Calculated properties

| compound | case | theory | remark | vapor mole fraction y$_i$ at P$_{sat}$ = 1 Torr |
|---|---|---|---|---|
| gaseous AlC8H20NO in the saturated vapor over solid Al2(C6H14NO)2(Me)4 (C6H14NO has SMILES CC(C)N([O-])C(C)C) | molecular crystal, space group P-1, 1 formula unit per primitive cell | r²SCAN-D4//rev-vdW-DF2 | the same calculation in rev-vdW-DF2 missed its lab check on differences between like compounds; melting and decomposition are ignored; this method overstates metal-organics' vapor pressures, on average over tenfold; a very soft mode may overstate the entropy and pressure | 2.4e-05 |
| gaseous Ga2(C4H7O3)2(Me)4 in the saturated vapor over solid Ga2(C4H7O3)2(Me)4 (C4H7O3 has SMILES COC(=O)C(C)[O-]) | molecular solid, space group P21, 2 formula units in the primitive cell | PBE0-D4//rev-vdW-DF2 | the same calculation in rev-vdW-DF2 missed its lab check on differences between like compounds; melting and decomposition are ignored; this method overstates metal-organics' vapor pressures, on average over tenfold | 0.99 |